Relaxed structures from a DFT study of these cases:
- Pd in place of one Ir atom 0.6 Å below the Si-terminated IrSi(011) surface; axes b < a < c
- Pd in place of one Ir atom 0.8 Å below the Si-terminated IrSi(011) surface; axes b < a < c
- Pd in place of one Ir atom 3.5 Å below the Si-terminated IrSi(011) surface; axes b < a < c

They can include metastable forms, forms that only their symmetry keeps from distorting, and reference structures, such as a clean host or a free molecule. Many lattices were held, and may come from another functional. Learned potentials proposed many of the starting structures, and made any amorphous part.

A slab (31 Ir, 1 Pd and 32 Si atoms), relaxed in rev-vdW-DF2 with the first 20 atoms held:
64
Lattice="9.0045 0 0 -2.1388 8.7468 0 0 0 24.1" pbc="T T F"
Si 1.628 0.965 5.5
Si 7.384 2.563 5.5
Si 5.061 5.339 5.5
Si 1.812 6.936 5.5
Ir 3.87 0.513 6.288
Ir 8.356 0.492 6.288
Ir 2.784 4.865 6.288
Ir 7.303 4.887 6.288
Ir 0.675 2.987 6.55
Ir 5.194 3.008 6.55
Ir -0.377 7.381 6.55
Ir 4.108 7.36 6.55
Si 6.166 0.937 7.338
Si 2.918 2.535 7.338
Si 0.594 5.311 7.338
Si 6.351 6.908 7.338
Si 2.835 0.018 8.418
Si 8.591 1.615 8.418
Si 6.268 4.391 8.418
Si 3.02 5.989 8.418
Ir -0.484 3.929 9.234
Ir 4 3.912 9.238
Ir -1.57 8.286 9.24
Ir 2.95 8.304 9.234
Ir 1.886 2.032 9.458
Ir 6.407 2.062 9.468
Ir 0.84 6.432 9.456
Ir 5.319 6.404 9.456
Si 4.136 1.587 10.247
Si 1.802 4.351 10.249
Si -1.43 5.96 10.241
Si 5.236 8.723 10.246
Si 0.776 0.689 11.344
Si 7.448 3.458 11.344
Si 4.208 5.054 11.345
Si 1.886 7.826 11.341
Ir 0.671 3.002 12.148
Ir -0.389 7.365 12.127
Ir 4.12 7.37 12.133
Ir 5.169 3.001 12.171
Ir 3.077 1.108 12.338
Ir 7.577 1.12 12.336
Ir 6.507 5.489 12.322
Ir 2.01 5.484 12.352
Si 5.312 0.655 13.169
Si 2.964 3.417 13.164
Si -0.267 5.045 13.179
Si 6.423 7.807 13.16
Si -0.302 2.412 14.31
Si 5.545 4.097 14.31
Si 3.133 6.771 14.288
Si -0.048 8.466 14.297
Ir 6.429 1.924 15.029
Ir 2.058 2.081 15.002
Ir 0.875 6.278 15.033
Ir 5.458 6.405 14.979
Ir 4.323 0.059 15.236
Ir 8.883 0.161 15.24
Ir 7.744 4.464 15.255
Pd 3.314 4.559 15.348
Si -1.304 6.824 15.842
Si 4.44 8.376 15.832
Si 4.264 2.373 15.855
Si 0.969 4.011 15.861

A slab (31 Ir, 1 Pd and 32 Si atoms), relaxed in rev-vdW-DF2 with the first 20 atoms held:
64
Lattice="9.0045 0 0 -2.1388 8.7468 0 0 0 24.1" pbc="T T F"
Si 1.628 0.965 5.5
Si 7.384 2.563 5.5
Si 5.061 5.339 5.5
Si 1.812 6.936 5.5
Ir 3.87 0.513 6.288
Ir 8.356 0.492 6.288
Ir 2.784 4.865 6.288
Ir 7.303 4.887 6.288
Ir 0.675 2.987 6.55
Ir 5.194 3.008 6.55
Ir -0.377 7.381 6.55
Ir 4.108 7.36 6.55
Si 6.166 0.937 7.338
Si 2.918 2.535 7.338
Si 0.594 5.311 7.338
Si 6.351 6.908 7.338
Si 2.835 0.018 8.418
Si 8.591 1.615 8.418
Si 6.268 4.391 8.418
Si 3.02 5.989 8.418
Ir -0.48 3.932 9.23
Ir -1.569 8.281 9.229
Ir 2.954 8.302 9.245
Ir 3.999 3.914 9.252
Ir 1.889 2.03 9.457
Ir 6.411 2.063 9.451
Ir 0.842 6.43 9.464
Ir 5.319 6.403 9.454
Si 4.143 1.586 10.239
Si -1.432 5.961 10.231
Si 5.241 8.724 10.244
Si 1.804 4.353 10.253
Si 0.778 0.681 11.339
Si 7.449 3.457 11.337
Si 4.206 5.057 11.36
Si 1.88 7.822 11.353
Ir 0.684 3.007 12.102
Ir 5.185 2.991 12.135
Ir -0.389 7.365 12.135
Ir 4.118 7.374 12.13
Ir 3.068 1.119 12.322
Ir 7.592 1.121 12.333
Ir 6.5 5.494 12.317
Ir 1.995 5.504 12.371
Si 5.318 0.668 13.157
Si 2.974 3.416 13.177
Si -0.279 5.026 13.15
Si 6.423 7.801 13.165
Si -0.227 2.404 14.289
Si 5.577 4.081 14.298
Si 3.177 6.78 14.319
Si 0.016 8.421 14.301
Ir 6.503 1.935 15.001
Ir 2.076 1.981 15.049
Ir 5.487 6.383 15.01
Ir 4.374 0.092 15.244
Ir 8.922 0.134 15.243
Ir 3.321 4.515 15.238
Pd 0.948 6.308 15.185
Ir 7.842 4.477 15.276
Si 4.321 2.448 15.831
Si 4.483 8.4 15.823
Si 1.054 3.935 15.878
Si -1.326 6.792 15.864

A slab (31 Ir, 1 Pd and 32 Si atoms), relaxed in rev-vdW-DF2 with the first 20 atoms held:
64
Lattice="9.0045 0 0 -2.1388 8.7468 0 0 0 24.1" pbc="T T F"
Si 1.628 0.965 5.5
Si 7.384 2.563 5.5
Si 5.061 5.339 5.5
Si 1.812 6.936 5.5
Ir 3.87 0.513 6.288
Ir 8.356 0.492 6.288
Ir 2.784 4.865 6.288
Ir 7.303 4.887 6.288
Ir 0.675 2.987 6.55
Ir 5.194 3.008 6.55
Ir -0.377 7.381 6.55
Ir 4.108 7.36 6.55
Si 6.166 0.937 7.338
Si 2.918 2.535 7.338
Si 0.594 5.311 7.338
Si 6.351 6.908 7.338
Si 2.835 0.018 8.418
Si 8.591 1.615 8.418
Si 6.268 4.391 8.418
Si 3.02 5.989 8.418
Ir -0.484 3.927 9.23
Ir 4.004 3.918 9.244
Ir -1.571 8.279 9.221
Ir 2.933 8.312 9.246
Ir 1.884 2.036 9.449
Ir 6.417 2.049 9.455
Ir 0.84 6.424 9.453
Ir 5.315 6.408 9.466
Si 4.138 1.601 10.247
Si 1.803 4.346 10.271
Si -1.428 5.951 10.253
Si 5.239 8.72 10.26
Si 0.809 0.648 11.33
Si 1.948 7.738 11.35
Si 7.506 3.418 11.353
Si 4.246 5.032 11.365
Ir 5.205 2.935 12.131
Ir -0.329 7.358 12.14
Ir 0.751 2.95 12.171
Ir 4.168 7.336 12.219
Pd 3.127 1.072 12.394
Ir 7.633 1.089 12.356
Ir 6.567 5.441 12.352
Ir 2.044 5.459 12.384
Si 5.408 0.654 13.239
Si 3.034 3.41 13.212
Si -0.219 4.993 13.223
Si 6.488 7.771 13.182
Si -0.215 2.339 14.344
Si 5.605 3.994 14.326
Si 3.19 6.704 14.366
Si 0.015 8.353 14.356
Ir 2.1 1.948 15.029
Ir 5.526 6.328 14.999
Ir 6.533 1.847 15.1
Ir 0.944 6.215 15.095
Ir 4.379 0.018 15.284
Ir 8.952 0.074 15.277
Ir 3.388 4.449 15.299
Ir 7.824 4.38 15.305
Si 4.342 2.363 15.867
Si 1.087 3.935 15.868
Si -1.249 6.73 15.878
Si 4.517 8.311 15.856
